Computed values

CSe2 (P42/mnm); r2SCAN+rVV10; density 3.092 g/cm³; mean distance to the nearest neighbour 1.691 Å; lattice constant a 5.810 Å; lattice constant c 5.406 Å; mean distance from the Se site to its first shell of neighbours 1.691 Å
Sr₃Mn₂O₅ (Cmmm); r2SCAN; density 5.349 g/cm³; mean distance to the nearest neighbour 2.136 Å; lattice constant a 3.956 Å; lattice constant b 20.75 Å; lattice constant c 3.425 Å; mean distance from the Mn site to its 4 nearest neighbours 1.968 Å
Hf₆Sn₂As (P6̄2m); r2SCAN; density 12.18 g/cm³; mean distance to the nearest neighbour 2.827 Å; lattice constant a 7.565 Å; lattice constant c 3.807 Å; mean distance from the Sn site to its 9 nearest neighbours 2.968 Å
Sc₆SeTe₈ (P3m1); r2SCAN+rVV10; density 5.140 g/cm³; mean distance to the nearest neighbour 2.849 Å; lattice constant a 4.105 Å; lattice constant c 30.32 Å; mean distance from the Sc site to its 6 nearest neighbours 2.925 Å
Au2Pt7 (P-31m); r2SCAN; density 20.63 g/cm³; mean distance to the nearest neighbour 2.786 Å; lattice constant a 4.851 Å; lattice constant c 6.949 Å; mean distance from the Au site to its 12 nearest neighbours 2.821 Å
NaCd4Bi3 (P4/mmm); r2SCAN; density 7.262 g/cm³; mean distance to the nearest neighbour 3.094 Å; lattice constant a 4.726 Å; lattice constant c 11.26 Å; mean distance from the Na site to its 20 nearest neighbours 4.210 Å
PoSe₂ (C2/m); r2SCAN+D3(BJ); density 6.932 g/cm³; mean distance to the nearest neighbour 2.585 Å; lattice constant a 8.010 Å; lattice constant b 4.052 Å; lattice constant c 5.423 Å; β of the conventional cell 92.67 °
Ga2In4As3Sb3 (P3m1); r2SCAN; density 5.484 g/cm³; mean distance to the nearest neighbour 2.652 Å; lattice constant a 4.387 Å; lattice constant c 21.59 Å; mean distance from the In site to its 4 nearest neighbours 2.739 Å
Rb₂TaNbO₆ (Imm2); HSE06; density 6.643 g/cm³; mean distance to the nearest neighbour 2.079 Å; lattice constant a 5.809 Å; lattice constant b 7.967 Å; lattice constant c 5.842 Å; mean distance from the Rb site to its 12 nearest neighbours 2.883 Å
Hf4AuCuC2 (P-6m2); r2SCAN; density 13.15 g/cm³; mean distance to the nearest neighbour 2.420 Å; lattice constant a 3.269 Å; lattice constant c 13.63 Å; mean distance from the Cu site to its 12 nearest neighbours 3.016 Å
BaSrGa₂ (P2/m), P1̄ site ordering, fraction of unlike pairs = 56%; r2SCAN (remark: doubtful: the cells may differ in a second way, such as a distortion that only some of them made, so their differences needn't come from the stated change); density 4.103 g/cm³
Ti2Pd3Au4 (C2/m); r2SCAN; density 13.91 g/cm³; mean distance to the nearest neighbour 2.733 Å; lattice constant a 9.133 Å; lattice constant b 3.918 Å; lattice constant c 8.554 Å; β of the conventional cell 110.2 °